Calculated properties

anatase-type ZrO2 (space group I41/amd)
functional: r²SCAN
remark: doubtful: it includes the strain energy of another functional's geometry
relative total energy (C2/m phase taken as zero): -42.88 meV atom⁻¹

EuGe2-type CaSi2 (space group P-3m1), -2.25% biaxial strain in the (11-20) plane, other dimensions held
functional: GGA-PBEsol
nearest-neighbor distance averaged over all atoms: 2.537 angstrom
distance from silicon to the closest atom in its first coordination shell: 2.343 angstrom
d_max from Si to its first coordination shell: 2.362 angstrom

Pb3ZrTi2O9 (space group Cmmm)
functional: r²SCAN
remark: doubtful: it includes the strain energy of another functional's geometry
formation enthalpy: -2.6 eV atom⁻¹

Y2ScBiO6 (space group R3)
functional: SevenNet-0 (machine-learned potential)
minimum optical phonon frequency ω_min at the Γ point (imaginary modes negative): 98.37 1/cm